DFT results

Crystal	Symmetry	System	Theory	Remark	Result
Sc3RhAu2	P4/mmm, no. 123	-	DFT (r2SCAN)	-	lattice constant a 3.304 angstrom; c 10.13 angstrom
Cu3AlTe4	P-43m, no. 215	Sn substituting for Al (Sn(Al)), site fraction 1/4	r²SCAN-L	-	density of states within about 0.4 eV of the Fermi energy 0.513 states/eV per atom
Zr2AuC	P63/mmc, no. 194	neutral Zr vacancy (V(Zr)), 32-atom supercell, elemental reference states	hybrid DFT (HSE06)	doubtful: it includes the strain energy of another functional's geometry	energy of formation 4.5 eV
Sr3CoPtO6	R-3c, no. 167	-	DFT (r2SCAN)	-	largest on-site spin moment 2.605 μ_B